Simulation summary

## Ge$_{2}$IrO$_{6}$ (P4$_{2}$/mnm, no. 136), temperature: 300
r²SCAN results
4ph scattering rate Γ$_{4ph}$ normalised by the total rate for heat-carrying modes at 300 K (BTE with r2SCAN force constants): 2.4 %
mean free path above which phonons carry half of the heat at 300 K (Boltzmann transport, r²SCAN): 81.0 nm
lattice thermal conductivity enhancement on isotopic purification at 300 K (r2SCAN): 2.4 %

## NiGeO$_{3}$ (R$\bar{3}$, no. 148), temperature: 300
r²SCAN results
4ph scattering rate Γ$_{4ph}$ normalised by the total rate for heat-carrying modes at 300 K (BTE with r2SCAN force constants): 3.0 %
mean free path above which phonons carry half of the heat at 300 K (Boltzmann transport, r²SCAN): 73.0 nm
lattice thermal conductivity enhancement on isotopic purification at 300 K (r2SCAN): 2.4 %

## MnGe$_{3}$O$_{8}$ (Cmmm, no. 65), temperature: 300
r²SCAN results
4ph scattering rate Γ$_{4ph}$ normalised by the total rate for heat-carrying modes at 300 K (BTE with r2SCAN force constants): 2.6 %
mean free path above which phonons carry half of the heat at 300 K (Boltzmann transport, r²SCAN): 73.7 nm

## KBa$_{6}$Ag$_{3}$Te$_{14}$ (P6$_{3}$/mcm, no. 193), temperature: 300
r²SCAN+rVV10 results
4ph scattering rate Γ$_{4ph}$ normalised by the total rate for heat-carrying modes at 300 K (BTE with r2SCAN force constants): 12.4 %
mean free path above which phonons carry half of the heat at 300 K (Boltzmann transport, r²SCAN): 21.5 nm

## Pb2GeO6 (P42/mnm), temperature: 300, grain: 50
r²SCAN results
4ph scattering rate Γ$_{4ph}$ normalised by the total rate for heat-carrying modes at 300 K (BTE with r2SCAN force constants): 7.4 %
mean free path above which phonons carry half of the heat at 300 K (Boltzmann transport, r²SCAN): 29.6 nm
proportion of κ$_{lat}$ remaining with grain-boundary scattering in 50 nm grains at 300 K (r²SCAN meta-GGA): 60 %

## Pb3BiNiNb3O13 (Pc), temperature: 300
r²SCAN results
4ph scattering rate Γ$_{4ph}$ normalised by the total rate for heat-carrying modes at 300 K (BTE with r2SCAN force constants): 17.1 %
mean free path above which phonons carry half of the heat at 300 K (Boltzmann transport, r²SCAN): 14.0 nm

## BeAlB (F$\bar{4}$3m, no. 216), temperature: 300
r²SCAN results
4ph scattering rate Γ$_{4ph}$ normalised by the total rate for heat-carrying modes at 300 K (BTE with r2SCAN force constants): 4.8 %
mean free path above which phonons carry half of the heat at 300 K (Boltzmann transport, r²SCAN): 68.3 nm
lattice thermal conductivity enhancement on isotopic purification at 300 K (r2SCAN): 1.5 %

## Sn$_{4}$O$_{7}$ (P2/m, no. 10), temperature: 300
r²SCAN results
4ph scattering rate Γ$_{4ph}$ normalised by the total rate for heat-carrying modes at 300 K (BTE with r2SCAN force constants): 5.0 %
mean free path above which phonons carry half of the heat at 300 K (Boltzmann transport, r²SCAN): 41.5 nm

## dichromium trisulfide (R$\bar{3}$c, no. 167), temperature: 300
r²SCAN results
4ph scattering rate Γ$_{4ph}$ normalised by the total rate for heat-carrying modes at 300 K (BTE with r2SCAN force constants): 3.4 %
mean free path above which phonons carry half of the heat at 300 K (Boltzmann transport, r²SCAN): 78.1 nm

## Sn3Ge (I-42d), temperature: 300
r²SCAN results
4ph scattering rate Γ$_{4ph}$ normalised by the total rate for heat-carrying modes at 300 K (BTE with r2SCAN force constants): 13.0 %
mean free path above which phonons carry half of the heat at 300 K (Boltzmann transport, r²SCAN): 484.9 nm

## GdLuO2(O2) (Cm), temperature: 300
r²SCAN results
4ph scattering rate Γ$_{4ph}$ normalised by the total rate for heat-carrying modes at 300 K (BTE with r2SCAN force constants): 3.6 %
mean free path above which phonons carry half of the heat at 300 K (Boltzmann transport, r²SCAN): 47.9 nm
lattice thermal conductivity enhancement on isotopic purification at 300 K (r2SCAN): 0.6 %

## RbK2AgAl4O8 (P212121), temperature: 300
r²SCAN+rVV10 results
4ph scattering rate Γ$_{4ph}$ normalised by the total rate for heat-carrying modes at 300 K (BTE with r2SCAN force constants): 16.9 %
mean free path above which phonons carry half of the heat at 300 K (Boltzmann transport, r²SCAN): 1.5 nm

## Nd$_{3}$HgHf$_{3}$SbO$_{14}$ (P3$_{1}$21, no. 152), temperature: 300
r²SCAN results
4ph scattering rate Γ$_{4ph}$ normalised by the total rate for heat-carrying modes at 300 K (BTE with r2SCAN force constants): 10.0 %
mean free path above which phonons carry half of the heat at 300 K (Boltzmann transport, r²SCAN): 52.5 nm

## alpha-tricalcium dinitride
r²SCAN results
4ph scattering rate Γ$_{4ph}$ normalised by the total rate for heat-carrying modes at 300 K (BTE with r2SCAN force constants): 2.5 %

## Ru2ZrSn (Fm-3m), temperature: 300
r²SCAN results
4ph scattering rate Γ$_{4ph}$ normalised by the total rate for heat-carrying modes at 300 K (BTE with r2SCAN force constants): 8.7 %
mean free path above which phonons carry half of the heat at 300 K (Boltzmann transport, r²SCAN): 36.6 nm
lattice thermal conductivity enhancement on isotopic purification at 300 K (r2SCAN): 37.9 %

## palladium monoselenide (P4$_{2}$/m, no. 84), temperature: 300, grain: 50
r²SCAN results
4ph scattering rate Γ$_{4ph}$ normalised by the total rate for heat-carrying modes at 300 K (BTE with r2SCAN force constants): 12.4 %
mean free path above which phonons carry half of the heat at 300 K (Boltzmann transport, r²SCAN): 103.6 nm
proportion of κ$_{lat}$ remaining with grain-boundary scattering in 50 nm grains at 300 K (r²SCAN meta-GGA): 39 %